non-passivated (11-20) surface of 4H-SiC, C atom (bonded to 3 H and C) of intact adsorbed acetic acid, coverage 0.93 per nm² by r2SCAN ΔSCF on r2SCAN+rVV10 geometries (remark: not checked against measurements; at best metastable, as a reacted form is lower) => core-level C 1s binding-energy shift (relative to C bonded to 3 H and C in gaseous AcOH) -1.54 eV, initial-state part of the C 1s shift (relative to C bonded to 3 H and C in gaseous AcOH) 0.55 eV, final-state (screening) part of the C 1s shift (relative to C bonded to 3 H and C in gaseous AcOH) -2.09 eV
pristine tantalum (110) substrate, C atom (in C2H4; bonded to 2 H and C, and to 2 Ta of the surface; one of 2 alike) of the adsorbed product of the step Et* → CH2=CH2* + H* (earlier: Et is adsorbed alone), coverage 0.81 per nm² by RPBE ΔSCF on r2SCAN+rVV10 geometries (remark: not checked against measurements; the product may have lower forms) => core-level C 1s binding-energy shift (relative to C bonded to 3 H and C in gaseous C2H6, after adding the adsorbate-free surface's work function) -1.90 eV
SiO2 on polar 4H-SiC surfaces, C atom (bonded to 4 Si at 1.83 to 2.18 Å; 3.1 Å from the defect's centre; 1.3 Å into the 4H-SiC from the interface at the Si face (0001) of 4H-SiC) at a C vacancy (charge -2; 3.8 Å into the 4H-SiC from the interface at the Si face (0001) of 4H-SiC) in a stack by PBEsol ΔSCF on HSE06 geometries (remark: atoms' shifts narrowly missed their lab check; one small model of the interface) => core-level C 1s binding-energy shift (relative to the mean line inside the 4H-SiC without the defect) -1.16 eV, initial-state part of the C 1s shift (relative to the mean line inside the 4H-SiC without the defect) -1.01 eV, final-state (screening) part of the C 1s shift (relative to the mean line inside the 4H-SiC without the defect) -0.15 eV
surface-hydroxylated m-ZrO2(001) (7.5 OH_br/nm²), C atom (in C4H10Al; bonded to 3 H and C; one of 2 alike) of the adsorbed product of the step O-H* + AlEt3 → O-AlEt2* + C2H6, coverage 0.93 per nm² by HSE06 ΔSCF on r2SCAN+rVV10 geometries (remark: not checked against measurements; the product may have lower forms) => core-level C 1s binding-energy shift (relative to C bonded to 3 H and C in gaseous AlEt3) -1.14 eV
hydroxylated anatase TiO2(001) at a terminal OH coverage of 4.7 nm⁻², C atom (in C6H19N2Si, which has no bond to the surface; bonded to 3 H and N; C-N 1.46 Å) of reacted SiMe2(NMe2)2 (turned into C6H19N2Si (with H from the slab, with no bond to the surface)), coverage 0.78 per nm² by PBEsol ΔSCF on r2SCAN+rVV10 geometries (remark: not checked against measurements; the real surface's full reconstruction is left out; other products may be lower) => core-level C 1s binding-energy shift (relative to C bonded to 3 H and N in gaseous SiMe2(NMe2)2) 0.03 eV
clean amorphous Al2O3 surface, C atom (bonded to 3 H and Ga; one of 2 alike) of intact adsorbed GaMe3, coverage 0.90 per nm² by PBEsol ΔSCF on r2SCAN+rVV10 geometries (remark: not checked against measurements; one small patch, and a learned potential made the glass; partly dissociated, with a bond stretched by over 18%; at best metastable, as a reacted form is lower) => core-level C 1s binding-energy shift (relative to C bonded to 3 H and Ga in gaseous GaMe3) 0.05 eV
hydroxylated hexagonal La2O3(0001) (10.0 OH/nm²), C atom (in CH4AlO; bonded to 3 H and Al) of the adsorbed product of the step O-AlMe2* + H2O → O-AlMe(OH)* + CH4 (earlier: AlMe3 monomer binds at O-H and loses Me as CH4), coverage 0.83 per nm² by PBEsol ΔSCF on r2SCAN+rVV10 geometries (remark: not checked against measurements; one of several forms of this termination; the surface is metastable, as it has a lower form; the product may have lower forms; a little less sure, as it converged slowly) => core-level C 1s binding-energy shift (relative to C bonded to 3 H and Al in gaseous AlMe3) -1.70 eV
pristine copper (111) substrate, C atom (bonded to H and 2 C; one of 3 alike) of intact adsorbed pyridine, coverage 1.14 per nm² by r2SCAN ΔSCF on r2SCAN+rVV10 geometries (remark: not checked against measurements; a charge-transfer final state, so the main line may lie higher) => core-level C 1s binding-energy shift (relative to C bonded to H and 2 C in gaseous pyridine, a mean over 3 such atoms, after adding the adsorbate-free surface's work function) -0.90 eV, final-state (screening) part of the C 1s shift (relative to C bonded to H and 2 C in gaseous pyridine, a mean over 3 such atoms, after adding the adsorbate-free surface's work function) -2.46 eV
hydroxylated m-HfO2(-111) with terminal and bridging OH coverages of 2.3 and 2.3 nm⁻², C atom (in C2H7N, which has no bond to the surface; bonded to 3 H and N; one of 2 alike) of reacted Hf(NMe2)4 (split into C6H18HfN3 (on Hf and O) and C2H7N (with H from the slab, with no bond to the surface)), coverage 0.76 per nm² by r2SCAN ΔSCF on r2SCAN+rVV10 geometries (remark: not checked against measurements; other products may be lower) => core-level C 1s binding-energy shift (relative to C bonded to 3 H and N in gaseous Hf(NMe2)4, a mean over 8 such atoms) -0.14 eV, initial-state part of the C 1s shift (relative to C bonded to 3 H and N in gaseous Hf(NMe2)4, a mean over 8 such atoms) 0.59 eV, final-state (screening) part of the C 1s shift (relative to C bonded to 3 H and N in gaseous Hf(NMe2)4, a mean over 8 such atoms) -0.73 eV
bare β-Si3N4(0001), C atom (in C5MoO5; bonded to O and Mo; one of 3 alike) of reacted Mo(CO)6 (split into C5MoO5 (on N and Si) and CO (on N and Si)), coverage 0.67 per nm² by r2SCAN ΔSCF on r2SCAN+rVV10 geometries (remark: not checked against measurements; the surface is metastable, as it has a lower form; other products may be lower) => core-level C 1s binding-energy shift (relative to C bonded to O and Mo in gaseous hexacarbonylmolybdenum) -1.36 eV, initial-state part of the C 1s shift (relative to C bonded to O and Mo in gaseous hexacarbonylmolybdenum) -0.14 eV, final-state (screening) part of the C 1s shift (relative to C bonded to O and Mo in gaseous hexacarbonylmolybdenum) -1.22 eV
bare, unpassivated (111) Cu2O, C atom (in C2F3O2; bonded to 2 O and C) of reacted CF3COOH (split into C2F3O2 (on Cu) and H (on O)), coverage 0.81 per nm² by r2SCAN ΔSCF on r2SCAN+rVV10 geometries (remark: not checked against measurements; another termination may be more stable; the surface is metastable, as it has a lower form; includes a rearrangement of the slab; other products may be lower; less sure, as electrons probably drifted into a level that the hole pulls down) => core-level C 1s binding-energy shift (relative to C bonded to 2 O and C in gaseous CF3COOH) -3.37 eV, final-state (screening) part of the C 1s shift (relative to C bonded to 2 O and C in gaseous CF3COOH) -2.90 eV
pristine tungsten (110) substrate, C atom (bonded to H, 2 C and Mo; C-C 1.45 to 1.48 Å, C-Mo 2.27 Å) of intact adsorbed Mo(C6H6)2, coverage 0.88 per nm² by PBEsol ΔSCF on r2SCAN+rVV10 geometries (remark: not checked against measurements; partly dissociated, with a bond stretched by over 18%) => core-level C 1s binding-energy shift (relative to C bonded to H, 2 C and Mo in gaseous Mo(C6H6)2, after adding the adsorbate-free surface's work function) -1.30 eV